Calculated properties

v2-sregTM gives neutral Ti_W in Ti2WTa2C5 (R3m, #160) (40-atom host supercell) a density of states within about 0.4 eV of the Fermi level of 0.271 states/eV per atom.

r2SCAN predicts that TiAl4 (I4/m, #87) has a calculated band gap of 0.00 eV.